{"formula": "V5Ga2C3", "sg": "R-3m", "xc": "r²SCAN", "elastic constant (C11) [GPa]": 387, "elastic constant (C12) [GPa]": 87.9, "elastic constant (C13) [GPa]": 134, "elastic constant (C33) [GPa]": 352, "elastic constant (C44) [GPa]": 158, "elastic constant (C14) [GPa]": -0.1}
{"formula": "La2IrO5", "sg": "I4/m", "xc": "r²SCAN", "energy above hull [meV/atom]": 29, "cohesive energy [eV/atom]": 6.32, "density [g/cm³]": 7.62, "formation energy with spin-orbit coupling [eV/atom]": -2.688, "cohesive energy with spin-orbit coupling [eV/atom]": 6.23}